Computed values

When Sc2MnIr (Fm-3m) is calculated with r2SCAN, the heat of formation is -0.6 eV/atom.